compound  space group  case  functional  remark  electron effective mass m* [mₑ]
sodium lutetium sulfide  R-3m  +2.4% shear, axes [1-100] and [11-20]  PBEsol+D3  doubtful  0.45
Al3As2P  P3m1  -  PBE  -  0.33
AgCs2F6Y  Fm-3m  -  WC  -  0.50
GeN8Si4Ti  F-43m  -  PBE  doubtful  5.06
Ba2O6SnZr  P4/mmm  -  PBEsol  -  0.31
ordered Sn0.5Ge0.5O2  P-42_1m  -  PBE  -  0.17
AsGaY2N4  Pm  -  LDA  -  2.62
Mg2HfZrO6  P4/mmm  -  r2SCAN  -  0.30
AlInN3Sc  Imm2  uniaxial [001] strain of +1.6%  AM05  -  0.51
AgLuO12V4  P-1  -0.5% (001) biaxial strain  PBEsol  doubtful  2.60
ordered Ge1.5Si1.5N4  P-6  -  PBEsol  -  0.36
trirutile magnesium tantalate  -  -  r2SCAN  -  1.66
GaInO3 II  -  -2% (0001) biaxial strain  PBEsol  -  0.20
HgZn7Se4S4  Pm  +2% biaxial strain in the (001) plane  PBE  -  0.10
ordered GeS0.5Se1.5  C2  +2.4% (001) biaxial strain  PBEsol  -  0.60
ordered Ga0.75In0.25N  Amm2  -  revTPSS  -  0.08
Ge3O9SnTi2  P4/mmm  -  PBE  -  0.30
Au2BaO4  I4_1/a  -  r2SCAN  doubtful  3.04
InGa3AlP5  Cm  on the lattice of InGa3AlAs5  LDA  -  0.03
3R-MoSSe  -  +2% (0001) biaxial strain  GFN1-xTB (tight binding)  doubtful: it relaxed to a cell whose proportions differ from the given one's by over 8%  0.85
In3SSe2  Cm  -  PBE+D3(BJ)  -  0.09
La2ScInO6  P21/c  -1.2% biaxial strain in the (001) plane  PBEsol  doubtful  0.93
anhydrite (calcium sulfate)  Cmcm  uniaxial [100] strain of +0.8%  r2SCAN  -  0.52
BrCl5Na6  Cmmm  -1.5% (010) biaxial strain  r2SCAN  -  0.39